Computed values

* Fe3(HPO4)4·4H2O in P21/c: r²SCAN+U bulk modulus 55 GPa
* Mg3Mo2O8(SeO3) in P-1: r2SCAN meta-GGA bulk modulus 105 GPa
* CuCo2Zr2 in Immm: r2SCAN meta-GGA bulk modulus 145 GPa
* TiYSbO6 in P312: r2SCAN meta-GGA bulk modulus 162 GPa
* Al5Ru6Zr in Immm: r2SCAN meta-GGA bulk modulus 214 GPa
* In2Ga3 in R-3m: r2SCAN meta-GGA bulk modulus 49 GPa
* NiCaAs in P-6m2: r2SCAN meta-GGA bulk modulus 82 GPa
* HfNbP3O12 in R3c: r2SCAN meta-GGA bulk modulus 98 GPa